{"compound": "HfTa2Ge2", "space_group": "P4/mbm", "system": "gallium replacing germanium, substitution level 1/12", "method": "GGA-PBEsol", "substitution energy [eV]": 0.01}
{"compound": "SrCr2As2", "space_group": "I4/mmm", "system": "neutral chromium on the arsenic site, supercell of 25 atoms", "method": "GGA-PBEsol", "remark": "not the ground state; doubtful", "mean density of states in a window of roughly ±0.4 eV centred on EF [states/eV per atom]": 0.912, "spin polarization P close to the Fermi level [%]": 7.61, "total spin moment per cell [μ_B]": 13.55, "max. atomic spin moment ms [μ_B]": 2.206}
{"compound": "Ga2SSeTe", "space_group": "Cm", "system": "P substituting for S, 1 in 6", "method": "vdW-DF2", "substitution energy [eV]": 1.21}
{"compound": "ZrTi2TaGe2", "space_group": "P4mm", "system": "Mn substituting for Ti, 1 in 8", "method": "r²SCAN", "spin polarization P close to the Fermi level [%]": 6.03, "total spin moment per cell [μ_B]": 1.425, "max. atomic spin moment ms [μ_B]": 2.055}
{"compound": "TiAu5Zn4", "space_group": "P4/mmm", "method": "PBEsol+DMFT", "largest paramagnetic-state d-shell local moment at long times [μ_B]": 0.580, "largest instantaneous d-shell moment m_inst [μ_B]": 1.749, "quasiparticle mass renormalisation": 1.361}
{"compound": "Mn4Pd5Ag", "space_group": "P4/mmm", "method": "GGA-PBEsol", "remark": "not the ground state", "mean density of states in a window of roughly ±0.4 eV centred on EF [states/eV per atom]": 0.456, "spin polarization P close to the Fermi level [%]": -23.09, "elastic stiffness c11 [GPa]": 144.5, "elastic stiffness c12 [GPa]": 186.3, "elastic stiffness c13 [GPa]": 133.7, "elastic stiffness c33 [GPa]": 194.4}
{"compound": "Ca5Pt2", "space_group": "P-1", "system": "Y substituting for Ca (10-fold site), 1 in 20", "method": "r²SCAN", "mean density of states in a window of roughly ±0.4 eV centred on EF [states/eV per atom]": 0.561}
{"compound": "HgSnBi2", "system": "film, in (11-20) orientation,, slab thickness ca. 9 Å, Miller indices {110} in the underlying cubic lattice, Cd substitution at the outermost Hg positions", "method": "r²SCAN", "workfunction [eV]": 4.27}